With r2SCAN meta-GGA, we obtain for La3Cu2Zn (P4/mmm) a width of hyperbolic range of 0.00 eV and a mean interband ε2 from 800 to 2500 nm of 27.

Calculations on Li2Mg2RhPdZn2 (P-4m2) with r2SCAN meta-GGA yield a width of hyperbolic range of 0.00 eV and a mean interband ε2 from 800 to 2500 nm of 28.

Calculations on CaGa2Al6 (P4/mmm) with r2SCAN meta-GGA yield a width of hyperbolic range of 0.00 eV and a mean interband ε2 from 800 to 2500 nm of 51.

Calculations on CaNiCuZn (R3m) with r2SCAN meta-GGA yield a width of hyperbolic range of 0.00 eV and a mean interband ε2 from 800 to 2500 nm of 18.

With r2SCAN meta-GGA, we obtain for Er5S7 (C2/m) a width of hyperbolic range of 0.59 eV and a mean interband ε2 from 800 to 2500 nm of 3.3.

Calculations on Sr2PdCuAs4 (Amm2) with r2SCAN meta-GGA yield a width of hyperbolic range of 0.83 eV and a mean interband ε2 from 800 to 2500 nm of 20.

Calculations on Sr2Pt3CuSi4 (P-4m2) with r2SCAN meta-GGA yield a width of hyperbolic range of 0.00 eV and a mean interband ε2 from 800 to 2500 nm of 37.

Calculations on Co2NiCu (R-3m) with r2SCAN meta-GGA yield a width of hyperbolic range of 0.00 eV and a mean interband ε2 from 800 to 2500 nm of 29.